r²SCAN gives CaPd2SiAs in I4mm an electrons per atom (filled shells, As 4p) of 4.0 and a band centre from the Fermi level (filled shells, As 4p) of -3.70 eV.